DFT results

With r2SCAN with spin–orbit coupling, we obtain for half-Heusler ZrRhSb (remark: The undoped crystal's own electrons and holes change the coefficient by 10 μV/K or more up to 10¹⁸ per cm³ at 900 K, and the second set's often at heavier doping and lower temperature too. Those values hang on the gap, and on giving electrons and holes the same relaxation time. HSE06 gives these bands a gap of 1.49 eV) a undoped Seebeck coefficient (600 K) of 361 μV/K and a undoped Seebeck coefficient (900 K) of 193 μV/K.
With r2SCAN with spin–orbit coupling, we obtain for SrNiC<sub>2</sub> in Amm2 (remark: The undoped crystal's own electrons and holes change the coefficient by 10 μV/K or more up to 10¹⁹ per cm³ at 300 K, up to 10²⁰ at 600 K and up to 10²¹ at 900 K, and the second set's often at heavier doping and lower temperature too. Those values, of which some even have their sign reversed, hang on the gap, and on giving electrons and holes the same relaxation time. r2SCAN usually makes a gap too narrow. HSE06 gives these bands a gap of 0.51 eV) a undoped Seebeck coefficient (300 K) of -35 μV/K, a undoped Seebeck coefficient (600 K) of -41 μV/K and a undoped Seebeck coefficient (900 K) of -41 μV/K.
Calculations on SrCaGaGeN in P2<sub>1</sub>/m with r2SCAN with spin–orbit coupling (remark: The undoped crystal's own electrons and holes change the coefficient by 10 μV/K or more up to 10¹⁸ per cm³ at 300 K, up to 10¹⁹ at 600 K and up to 10²⁰ at 900 K, and the second set's often at heavier doping and lower temperature too. Those values hang on the gap, and on giving electrons and holes the same relaxation time. r2SCAN usually makes a gap too narrow. HSE06 gives these bands a gap of 0.49 eV) yield a undoped Seebeck coefficient (300 K) of 183 μV/K, a undoped Seebeck coefficient (600 K) of 120 μV/K and a undoped Seebeck coefficient (900 K) of 104 μV/K.
With r2SCAN with spin–orbit coupling, we obtain for C11b MoGe<sub>2</sub> (remark: The undoped crystal's own electrons and holes change the coefficient by 10 μV/K or more up to 10²⁰ per cm³ at 300 K, up to 10²¹ at 600 K and up to 10²¹ at 900 K, and the second set's often at heavier doping and lower temperature too. Those values, of which some even have their sign reversed, hang on the overlap, and on giving electrons and holes the same relaxation time. HSE06 gives these bands no gap) a undoped Seebeck coefficient (a, 300 K) of 6 μV/K, a undoped Seebeck coefficient (a, 600 K) of 13 μV/K, a undoped Seebeck coefficient (a, 900 K) of 23 μV/K, a undoped Seebeck coefficient (c, 300 K) of -38 μV/K, a undoped Seebeck coefficient (c, 600 K) of -75 μV/K and a undoped Seebeck coefficient (c, 900 K) of -97 μV/K.
Calculations on half-Heusler TbNiSb with hybrid DFT (HSE06) yield a undoped Seebeck coefficient (300 K) of 237 μV/K, a undoped Seebeck coefficient (600 K) of 100 μV/K and a undoped Seebeck coefficient (900 K) of 53 μV/K.
With HSE06 with spin–orbit coupling, we obtain for ordered Bi<sub>2</sub>Se<sub>1.5</sub>S<sub>1.5</sub> in Pmc2<sub>1</sub> a undoped Seebeck coefficient (a, 600 K) of -337 μV/K, a undoped Seebeck coefficient (a, 900 K) of -313 μV/K, a undoped Seebeck coefficient (b, 600 K) of -146 μV/K, a undoped Seebeck coefficient (b, 900 K) of -170 μV/K, a undoped Seebeck coefficient (c, 600 K) of -579 μV/K and a undoped Seebeck coefficient (c, 900 K) of -417 μV/K.
With r2SCAN with spin–orbit coupling, we obtain for PrBi<sub>2</sub>O<sub>4</sub>Br in P4/mmm a undoped Seebeck coefficient (900 K) of -495 μV/K.
Calculations on Na<sub>2</sub>C<sub>6</sub>O<sub>4</sub>Br<sub>2</sub>·4H<sub>2</sub>O in P-1 with r2SCAN with spin–orbit coupling yield a undoped Seebeck coefficient (900 K) of 798 μV/K.
Calculations on K<sub>2</sub>PtAs<sub>2</sub> in Cmcm with r2SCAN with spin–orbit coupling (remark: The undoped crystal's own electrons and holes change the coefficient by 10 μV/K or more up to 10¹⁸ per cm³ at 300 K, up to 10²⁰ at 600 K and up to 10²⁰ at 900 K, and the second set's often at heavier doping and lower temperature too. Those values hang on the gap, and on giving electrons and holes the same relaxation time. r2SCAN usually makes a gap too narrow. HSE06 gives these bands a gap of 0.86 eV) yield a undoped Seebeck coefficient (300 K) of 105 μV/K, a undoped Seebeck coefficient (600 K) of 47 μV/K and a undoped Seebeck coefficient (900 K) of 24 μV/K.
With HSE06 with spin–orbit coupling, we obtain for Ag<sub>2</sub>In<sub>2</sub>GeSe<sub>6</sub> in Cc a undoped Seebeck coefficient (best conducting, 900 K) of -669 μV/K, a undoped Seebeck coefficient (second, 900 K) of -635 μV/K and a undoped Seebeck coefficient (third, 900 K) of -580 μV/K.
With r2SCAN with spin–orbit coupling, we obtain for Tl<sub>2</sub>HgSiSe<sub>4</sub> in I-42m (remark: The undoped crystal's own electrons and holes change the coefficient by 10 μV/K or more up to 10¹⁸ per cm³ at 900 K, and the second set's often at heavier doping and lower temperature too. Those values hang on the gap, and on giving electrons and holes the same relaxation time. r2SCAN usually makes a gap too narrow. HSE06 gives these bands a gap of 1.10 eV) a undoped Seebeck coefficient (600 K) of -191 μV/K and a undoped Seebeck coefficient (900 K) of -204 μV/K.
Calculations on Cu<sub>2</sub>HfSe<sub>3</sub> in C2/m with r2SCAN with spin–orbit coupling (remark: The undoped crystal's own electrons and holes change the coefficient by 10 μV/K or more up to 10¹⁸ per cm³ at 600 K and up to 10¹⁹ at 900 K, and the second set's often at heavier doping and lower temperature too. Those values, of which some even have their sign reversed, hang on the gap, and on giving electrons and holes the same relaxation time. r2SCAN usually makes a gap too narrow. HSE06 gives these bands a gap of 1.21 eV) yield a undoped Seebeck coefficient (600 K) of -177 μV/K and a undoped Seebeck coefficient (900 K) of -157 μV/K.
With r2SCAN with spin–orbit coupling, we obtain for AgInTe2 in I-42d (remark: The undoped crystal's own electrons and holes change the coefficient by 10 μV/K or more up to 10¹⁸ per cm³ at 600 K and up to 10¹⁹ at 900 K, and the second set's often at heavier doping and lower temperature too. Those values, of which some even have their sign reversed, hang on the gap, and on giving electrons and holes the same relaxation time. r2SCAN usually makes a gap too narrow. HSE06 gives these bands a gap of 0.79 eV) a undoped Seebeck coefficient (a, 300 K) of -541 μV/K, a undoped Seebeck coefficient (a, 600 K) of -260 μV/K, a undoped Seebeck coefficient (a, 900 K) of -170 μV/K, a undoped Seebeck coefficient (c, 300 K) of -478 μV/K, a undoped Seebeck coefficient (c, 600 K) of -254 μV/K and a undoped Seebeck coefficient (c, 900 K) of -166 μV/K.
With HSE06 with spin–orbit coupling, we obtain for orthorhombic Ga2Se3 in Imm2 a undoped Seebeck coefficient (a, 900 K) of -270 μV/K, a undoped Seebeck coefficient (b, 900 K) of -908 μV/K and a undoped Seebeck coefficient (c, 900 K) of -796 μV/K.
Calculations on ZnSiAsP in I2<sub>1</sub>2<sub>1</sub>2<sub>1</sub> with r2SCAN with spin–orbit coupling yield a undoped Seebeck coefficient (900 K) of -35 μV/K.
With HSE06 with spin–orbit coupling, we obtain for Li<sub>2</sub>MgPb in Fm-3m a undoped Seebeck coefficient (300 K) of 2 μV/K, a undoped Seebeck coefficient (600 K) of 3 μV/K and a undoped Seebeck coefficient (900 K) of 4 μV/K.